Calculated properties

compound & case & theory & remark & result \\
\hline
bare GaN(101̄0) slab with one Si replacing the nearest like top-layer atom that is not bonded to the active site & reaction NH3(g) → NH2* + H* (dissociative adsorption; NH2 goes to the Ga atom and H to the N atom) at two bonded surface atoms (bare Ga and bare N), 1.32 nm² cell & HSE06-D3(BJ)//r²SCAN+rVV10 & not checked against measurements & energy change on going from the separated reactants to the product -2.13 eV \\
reaction Si2H6* → SiH3SiH2* + H* on Si-terminated CoSi2(111) precovered with 2.7 Me-amd per nm² & 1.49 nm² cell, Me-amd: N,N'-dimethylacetamidinate & optB88-vdW//rev-vdW-DF2 & the same calculation in rev-vdW-DF2 missed its lab check on clean surfaces' barriers; the layer rearranges into a lower form than its reference; the layer rearranges into a higher form than its reference, and a lower one may exist; the layer has a lower arrangement that the search missed & reverse reaction barrier with respect to separately adsorbed products 1.16 eV \\